Relaxed structures from a DFT study of Ru(CH2CHCHCH2)(CO)3 adsorbed on Ru(0001) precovered with 10.1 O per nm²

They can include metastable forms and reference structures, such as a clean host or a free molecule. Learned potentials proposed many of the starting structures, and made any amorphous part.

A slab (C7H6O19Ru101), relaxed in rev-vdW-DF2 with the first 50 atoms held:
133
Lattice="13.5531 0 0 -6.7765 11.7373 0 0 0 27.5" pbc="T T F"
Ru 0 1.565 6
Ru 2.711 1.565 6
Ru 5.421 1.565 6
Ru 8.132 1.565 6
Ru 10.842 1.565 6
Ru -1.355 3.912 6
Ru 1.355 3.912 6
Ru 4.066 3.912 6
Ru 6.777 3.912 6
Ru 9.487 3.912 6
Ru -2.711 6.26 6
Ru 0 6.26 6
Ru 2.711 6.26 6
Ru 5.421 6.26 6
Ru 8.132 6.26 6
Ru -4.066 8.607 6
Ru -1.355 8.607 6
Ru 1.355 8.607 6
Ru 4.066 8.607 6
Ru 6.776 8.607 6
Ru -5.421 10.955 6
Ru -2.711 10.955 6
Ru 0 10.955 6
Ru 2.711 10.955 6
Ru 5.421 10.955 6
Ru 1.355 0.782 8.138
Ru 4.066 0.782 8.138
Ru 6.777 0.782 8.138
Ru 9.487 0.782 8.138
Ru 12.198 0.782 8.138
Ru 0 3.13 8.138
Ru 2.711 3.13 8.138
Ru 5.421 3.13 8.138
Ru 8.132 3.13 8.138
Ru 10.843 3.13 8.138
Ru -1.355 5.477 8.138
Ru 1.355 5.477 8.138
Ru 4.066 5.477 8.138
Ru 6.777 5.477 8.138
Ru 9.487 5.477 8.138
Ru -2.711 7.825 8.138
Ru 0 7.825 8.138
Ru 2.711 7.825 8.138
Ru 5.421 7.825 8.138
Ru 8.132 7.825 8.138
Ru -4.066 10.172 8.138
Ru -1.355 10.172 8.138
Ru 1.355 10.172 8.138
Ru 4.066 10.172 8.138
Ru 6.777 10.172 8.138
Ru 9.483 3.903 10.249
Ru -4.059 8.628 10.237
Ru -2.735 10.957 10.236
Ru 2.736 10.963 10.225
Ru 0.002 1.551 10.308
Ru 2.723 1.558 10.305
Ru 5.411 1.558 10.258
Ru 8.15 1.563 10.258
Ru 10.848 1.557 10.31
Ru -1.346 3.909 10.262
Ru 1.355 3.909 10.266
Ru 4.069 3.909 10.28
Ru 6.785 3.908 10.281
Ru 0.003 6.232 10.268
Ru 2.713 6.248 10.281
Ru 8.119 6.249 10.305
Ru -2.696 6.25 10.26
Ru 5.427 6.256 10.267
Ru -1.357 8.597 10.282
Ru 1.363 8.596 10.287
Ru 4.078 8.621 10.257
Ru 6.766 8.582 10.254
Ru -5.395 10.94 10.262
Ru 0 10.961 10.284
Ru 5.408 10.959 10.281
Ru 6.78 10.216 12.328
Ru 1.372 0.772 12.427
Ru 4.068 0.769 12.425
Ru 6.781 0.79 12.403
Ru 9.489 0.754 12.408
Ru 0.009 3.075 12.412
Ru 2.705 3.093 12.416
Ru 10.871 3.122 12.396
Ru 6.803 5.53 12.436
Ru 9.456 5.49 12.433
Ru -2.726 7.801 12.393
Ru 2.727 7.826 12.422
Ru 8.158 7.838 12.406
Ru 0.003 7.93 12.445
Ru -1.26 10.116 12.424
Ru 1.255 10.112 12.419
Ru 4.062 10.185 12.407
Ru 12.185 0.792 12.52
Ru 5.397 3.113 12.485
Ru 8.172 3.132 12.468
Ru -1.348 5.509 12.493
Ru 1.357 5.522 12.497
Ru 4.073 5.479 12.534
Ru 5.466 7.861 12.522
Ru -4.063 10.182 12.492
O 1.34 3.831 13.649
O 6.812 3.961 13.648
O -2.613 10.927 13.647
O 2.642 10.891 13.614
O 5.412 1.499 13.682
O 8.161 1.512 13.664
O -1.323 3.834 13.662
O 4.021 3.845 13.7
O 9.529 3.927 13.671
O -2.758 6.294 13.679
O 2.695 6.327 13.719
O 5.498 6.274 13.728
O -0.006 6.383 13.681
O -4.024 8.568 13.684
O 4.046 8.677 13.688
C 6.845 8.732 13.77
O 0.002 9.402 13.833
C 1.808 0.953 14.632
C 11.042 1.26 14.691
Ru -5.683 10.9 14.651
H 10.664 2.279 14.754
H 10.322 0.474 14.918
C 12.378 1.032 15.012
O 6.985 8.885 14.99
H -0.514 1.893 15.14
O 2.231 1.833 15.286
H 5.283 10.68 15.496
C 5.99 11.51 15.612
C -4.254 10.419 15.836
O -3.397 10.126 16.538
C -6.568 11.402 16.612
H 0.683 0.559 17.02
H 6.96 10.531 17.268

A slab (C7H6O19Ru101), relaxed in rev-vdW-DF2 with the first 50 atoms held:
133
Lattice="13.5531 0 0 -6.7765 11.7373 0 0 0 27.5" pbc="T T F"
Ru 0 1.565 6
Ru 2.711 1.565 6
Ru 5.421 1.565 6
Ru 8.132 1.565 6
Ru 10.842 1.565 6
Ru -1.355 3.912 6
Ru 1.355 3.912 6
Ru 4.066 3.912 6
Ru 6.777 3.912 6
Ru 9.487 3.912 6
Ru -2.711 6.26 6
Ru 0 6.26 6
Ru 2.711 6.26 6
Ru 5.421 6.26 6
Ru 8.132 6.26 6
Ru -4.066 8.607 6
Ru -1.355 8.607 6
Ru 1.355 8.607 6
Ru 4.066 8.607 6
Ru 6.776 8.607 6
Ru -5.421 10.955 6
Ru -2.711 10.955 6
Ru 0 10.955 6
Ru 2.711 10.955 6
Ru 5.421 10.955 6
Ru 1.355 0.782 8.138
Ru 4.066 0.782 8.138
Ru 6.777 0.782 8.138
Ru 9.487 0.782 8.138
Ru 12.198 0.782 8.138
Ru 0 3.13 8.138
Ru 2.711 3.13 8.138
Ru 5.421 3.13 8.138
Ru 8.132 3.13 8.138
Ru 10.843 3.13 8.138
Ru -1.355 5.477 8.138
Ru 1.355 5.477 8.138
Ru 4.066 5.477 8.138
Ru 6.777 5.477 8.138
Ru 9.487 5.477 8.138
Ru -2.711 7.825 8.138
Ru 0 7.825 8.138
Ru 2.711 7.825 8.138
Ru 5.421 7.825 8.138
Ru 8.132 7.825 8.138
Ru -4.066 10.172 8.138
Ru -1.355 10.172 8.138
Ru 1.355 10.172 8.138
Ru 4.066 10.172 8.138
Ru 6.777 10.172 8.138
Ru 8.151 1.559 10.241
Ru -2.736 10.954 10.238
Ru 2.733 10.963 10.226
Ru -0.001 1.551 10.308
Ru 2.723 1.563 10.301
Ru 5.417 1.561 10.264
Ru 10.843 1.555 10.295
Ru -1.351 3.907 10.267
Ru 1.353 3.908 10.258
Ru 4.07 3.906 10.275
Ru 6.776 3.918 10.279
Ru 9.495 3.908 10.296
Ru 0.002 6.237 10.264
Ru 2.71 6.244 10.28
Ru 8.121 6.246 10.256
Ru -2.697 6.253 10.256
Ru 5.431 6.253 10.281
Ru -4.058 8.628 10.262
Ru -1.358 8.603 10.281
Ru 1.362 8.597 10.287
Ru 4.074 8.625 10.253
Ru 6.775 8.577 10.27
Ru -5.394 10.939 10.255
Ru 0.001 10.965 10.282
Ru 5.407 10.955 10.273
Ru 6.77 10.216 12.321
Ru 1.374 0.784 12.425
Ru 4.068 0.771 12.415
Ru 6.791 0.795 12.415
Ru 9.485 0.788 12.403
Ru 0.035 3.077 12.401
Ru 2.698 3.1 12.422
Ru 8.204 3.119 12.431
Ru 10.823 3.108 12.375
Ru 9.476 5.451 12.433
Ru -2.707 7.815 12.416
Ru 2.723 7.827 12.417
Ru -0.003 7.932 12.439
Ru -1.26 10.121 12.422
Ru 1.253 10.11 12.414
Ru 4.061 10.186 12.405
Ru 12.205 0.785 12.514
Ru 5.396 3.107 12.487
Ru -1.368 5.507 12.459
Ru 1.348 5.515 12.488
Ru 4.068 5.474 12.526
Ru 6.8 5.488 12.489
Ru 5.433 7.88 12.53
Ru 8.14 7.856 12.489
Ru -4.07 10.187 12.491
O -1.38 3.837 13.61
O -2.624 10.939 13.64
O 2.639 10.912 13.595
O 5.408 1.496 13.676
O 8.181 1.557 13.677
O 1.334 3.848 13.667
O 4.021 3.847 13.705
O 6.849 3.882 13.654
O -2.732 6.245 13.67
O 8.174 6.237 13.697
O 2.685 6.322 13.705
O 5.442 6.273 13.718
O -0.022 6.369 13.659
O -3.988 8.615 13.699
O 4.016 8.689 13.702
C 6.794 8.78 13.797
O -0.003 9.405 13.832
C 1.788 0.994 14.606
C 11.009 1.365 14.553
H 10.654 2.398 14.646
Ru -5.747 10.954 14.644
H 10.267 0.618 14.836
C 12.344 1.117 14.92
O 6.905 8.95 15.018
H -0.543 1.972 15.062
O 2.231 1.856 15.272
H 5.199 10.789 15.477
C 5.914 11.614 15.581
C -4.327 10.466 15.829
O -3.473 10.173 16.533
C -6.645 11.515 16.581
H 0.617 0.675 16.969
H 6.868 10.661 17.26

A slab (C7H6O19Ru101), relaxed in rev-vdW-DF2 with the first 50 atoms held:
133
Lattice="13.5531 0 0 -6.7765 11.7373 0 0 0 27.5" pbc="T T F"
Ru 0 1.565 6
Ru 2.711 1.565 6
Ru 5.421 1.565 6
Ru 8.132 1.565 6
Ru 10.842 1.565 6
Ru -1.355 3.912 6
Ru 1.355 3.912 6
Ru 4.066 3.912 6
Ru 6.777 3.912 6
Ru 9.487 3.912 6
Ru -2.711 6.26 6
Ru 0 6.26 6
Ru 2.711 6.26 6
Ru 5.421 6.26 6
Ru 8.132 6.26 6
Ru -4.066 8.607 6
Ru -1.355 8.607 6
Ru 1.355 8.607 6
Ru 4.066 8.607 6
Ru 6.776 8.607 6
Ru -5.421 10.955 6
Ru -2.711 10.955 6
Ru 0 10.955 6
Ru 2.711 10.955 6
Ru 5.421 10.955 6
Ru 1.355 0.782 8.138
Ru 4.066 0.782 8.138
Ru 6.777 0.782 8.138
Ru 9.487 0.782 8.138
Ru 12.198 0.782 8.138
Ru 0 3.13 8.138
Ru 2.711 3.13 8.138
Ru 5.421 3.13 8.138
Ru 8.132 3.13 8.138
Ru 10.843 3.13 8.138
Ru -1.355 5.477 8.138
Ru 1.355 5.477 8.138
Ru 4.066 5.477 8.138
Ru 6.777 5.477 8.138
Ru 9.487 5.477 8.138
Ru -2.711 7.825 8.138
Ru 0 7.825 8.138
Ru 2.711 7.825 8.138
Ru 5.421 7.825 8.138
Ru 8.132 7.825 8.138
Ru -4.066 10.172 8.138
Ru -1.355 10.172 8.138
Ru 1.355 10.172 8.138
Ru 4.066 10.172 8.138
Ru 6.777 10.172 8.138
Ru 0.002 1.564 10.247
Ru 1.362 3.912 10.247
Ru 4.082 3.912 10.246
Ru -0.007 6.255 10.247
Ru 4.07 8.595 10.246
Ru -5.423 10.971 10.239
Ru 2.704 1.574 10.311
Ru 5.433 1.56 10.268
Ru 8.124 1.56 10.272
Ru 10.846 1.555 10.256
Ru -1.35 3.917 10.344
Ru 6.779 3.893 10.312
Ru 9.489 3.921 10.273
Ru -2.719 6.233 10.25
Ru 2.71 6.263 10.309
Ru 5.42 6.272 10.283
Ru 8.15 6.25 10.261
Ru -4.073 8.609 10.298
Ru -1.343 8.602 10.301
Ru 1.363 8.617 10.257
Ru 6.778 8.619 10.261
Ru -2.714 10.948 10.271
Ru 0.021 10.967 10.25
Ru 2.7 10.951 10.312
Ru 5.434 10.951 10.311
Ru 12.166 0.745 12.422
Ru 1.41 0.762 12.418
Ru 4.03 0.815 12.374
Ru 0.006 3.132 12.417
Ru 2.706 3.148 12.421
Ru 5.442 3.179 12.437
Ru -1.358 5.49 12.437
Ru 1.343 5.482 12.412
Ru 4.092 5.535 12.381
Ru 6.751 5.465 12.365
Ru 0.027 7.804 12.407
Ru 2.747 7.8 12.438
Ru 5.379 7.811 12.435
Ru 8.104 7.807 12.41
Ru -1.439 10.117 12.443
Ru -3.967 10.159 12.449
Ru 1.331 10.186 12.421
Ru 4.07 10.221 12.394
Ru 6.808 10.196 12.419
Ru 9.518 0.724 12.47
Ru 6.765 0.775 12.482
Ru 8.113 3.124 12.45
Ru 10.877 3.13 12.458
Ru 9.492 5.486 12.481
Ru -2.717 7.932 12.453
O 0.012 1.535 13.633
O 5.313 1.579 13.642
O 4.094 4.029 13.646
O 1.378 8.607 13.644
O 6.76 8.613 13.639
O 8.148 1.547 13.683
O 10.877 1.524 13.707
O 1.364 3.912 13.674
O 9.499 3.898 13.672
O 8.031 6.233 13.653
O -2.686 6.342 13.666
O 0.006 6.259 13.687
O 4.066 8.693 13.663
O -5.34 10.944 13.67
O -0.061 10.894 13.66
O -2.716 9.397 13.84
H -1.188 2.707 15.487
H -1.17 5.217 15.577
O 2.71 1.67 15.775
O 2.728 6.146 15.856
C 2.063 2.513 16.221
C 2.076 5.295 16.277
C -1.041 3.216 16.442
C -1.031 4.639 16.493
Ru 0.994 3.892 17.024
H -0.519 1.414 17.51
C -0.671 2.489 17.61
C -0.65 5.276 17.709
H -0.483 6.353 17.687
H -1.011 2.813 18.595
H -0.992 4.887 18.669
C 1.794 3.845 18.756
O 2.216 3.817 19.827

A slab (C7H6O19Ru101), relaxed in rev-vdW-DF2 with the first 50 atoms held:
133
Lattice="13.5531 0 0 -6.7765 11.7373 0 0 0 27.5" pbc="T T F"
Ru 0 1.565 6
Ru 2.711 1.565 6
Ru 5.421 1.565 6
Ru 8.132 1.565 6
Ru 10.842 1.565 6
Ru -1.355 3.912 6
Ru 1.355 3.912 6
Ru 4.066 3.912 6
Ru 6.777 3.912 6
Ru 9.487 3.912 6
Ru -2.711 6.26 6
Ru 0 6.26 6
Ru 2.711 6.26 6
Ru 5.421 6.26 6
Ru 8.132 6.26 6
Ru -4.066 8.607 6
Ru -1.355 8.607 6
Ru 1.355 8.607 6
Ru 4.066 8.607 6
Ru 6.776 8.607 6
Ru -5.421 10.955 6
Ru -2.711 10.955 6
Ru 0 10.955 6
Ru 2.711 10.955 6
Ru 5.421 10.955 6
Ru 1.355 0.782 8.138
Ru 4.066 0.782 8.138
Ru 6.777 0.782 8.138
Ru 9.487 0.782 8.138
Ru 12.198 0.782 8.138
Ru 0 3.13 8.138
Ru 2.711 3.13 8.138
Ru 5.421 3.13 8.138
Ru 8.132 3.13 8.138
Ru 10.843 3.13 8.138
Ru -1.355 5.477 8.138
Ru 1.355 5.477 8.138
Ru 4.066 5.477 8.138
Ru 6.777 5.477 8.138
Ru 9.487 5.477 8.138
Ru -2.711 7.825 8.138
Ru 0 7.825 8.138
Ru 2.711 7.825 8.138
Ru 5.421 7.825 8.138
Ru 8.132 7.825 8.138
Ru -4.066 10.172 8.138
Ru -1.355 10.172 8.138
Ru 1.355 10.172 8.138
Ru 4.066 10.172 8.138
Ru 6.777 10.172 8.138
Ru 4.072 3.916 10.249
Ru 6.78 8.611 10.248
Ru 2.703 10.945 10.227
Ru 0.012 1.557 10.254
Ru 2.716 1.55 10.282
Ru 5.422 1.563 10.252
Ru 8.135 1.55 10.297
Ru 10.853 1.571 10.262
Ru -1.367 3.913 10.275
Ru 1.347 3.919 10.279
Ru 6.779 3.923 10.271
Ru 9.501 3.915 10.277
Ru 2.719 6.242 10.26
Ru -2.716 6.253 10.281
Ru 0.009 6.266 10.267
Ru 5.426 6.252 10.257
Ru 8.134 6.25 10.263
Ru -4.058 8.607 10.335
Ru -1.353 8.615 10.263
Ru 1.359 8.622 10.312
Ru 4.08 8.604 10.268
Ru 0.003 10.945 10.258
Ru 5.435 10.944 10.313
Ru -5.42 10.961 10.263
Ru -2.7 10.961 10.28
Ru 5.463 3.136 12.347
Ru 12.206 0.743 12.441
Ru 6.816 0.838 12.437
Ru 9.484 0.767 12.403
Ru 0.003 3.133 12.433
Ru 8.092 3.101 12.362
Ru 2.708 3.208 12.357
Ru 1.448 5.444 12.4
Ru 4.004 5.411 12.378
Ru 6.716 5.422 12.447
Ru 2.686 7.793 12.433
Ru 5.421 7.844 12.447
Ru 8.148 7.839 12.441
Ru 0.041 7.855 12.428
Ru -4.057 10.152 12.443
Ru 1.354 10.168 12.426
Ru 4.055 10.18 12.433
Ru 6.758 10.156 12.43
Ru 1.33 0.799 12.473
Ru 4.092 0.807 12.507
Ru 10.814 3.112 12.507
Ru -1.353 5.458 12.476
Ru 9.444 5.482 12.49
Ru -2.731 7.834 12.459
Ru -1.361 10.147 12.496
O 2.708 1.723 13.634
O 0.13 6.236 13.611
O 10.818 1.491 13.671
O -0.018 1.57 13.685
O 5.508 1.712 13.702
O 9.331 3.839 13.682
O -1.307 3.906 13.699
O 5.231 6.182 13.734
O -2.74 6.289 13.689
O 8.053 6.258 13.664
O -1.33 8.567 13.701
O 6.806 8.623 13.695
C 4.038 8.656 13.75
O -5.442 10.916 13.666
O -2.738 10.916 13.711
O 0.046 10.985 13.666
O 2.699 10.964 13.677
Ru 3.396 6.471 14.963
O 4.1 8.519 14.988
C 2.705 4.758 15.22
O 2.252 3.778 15.632
H 7.428 5.001 15.592
C 1.793 7.128 15.668
H 6.971 3.231 15.96
C 6.698 4.287 15.978
H 5.869 6.818 16.202
O 0.852 7.559 16.164
C 5.517 4.694 16.486
C 5.133 6.086 16.553
H 4.811 3.956 16.88
C 3.973 6.557 17.171
H 3.891 7.615 17.426
H 3.344 5.871 17.744
